Calculated properties

HSE06-D3(BJ) on r2SCAN+rVV10 geometries run on monolayer GaS on a polar monolayer of α-In2Se3-type Ga2Te3, 2×2 on √3×√3 cells, rotated by 30°, the polar layer strained to fit, as the polar layer's dipole switches from away from GaS to toward it (remark: not checked against measurements) finished: energy change per unit area = 0.74 meV Å⁻², change in the electrostatic potential step ΔV (vacuum above minus vacuum below) = 1.729 V
rev-vdW-DF2 run on Hf(NH3)Cl3* dissociation into HfCl3* and NH3* on the Hf/N-terminated HfN(100) surface finished: length of the breaking Hf-N bond in the transition state = 3.21 Å, absolute value of the transition-state imaginary frequency, frozen slab = 52 cm^-1, q_Bader(ads) at the TS = -0.58 e, ZPVE correction to the forward barrier height = 0.00 eV
ωB97M-V//ωB97X-D3(BJ) run on gaseous W(SiBrCl2)Br4 finished: 2S+1 (ground state) = 2
ωB97X-D3(BJ) run on gaseous InH2(CH3) finished: permanent electric dipole moment (μ) = 0.74 D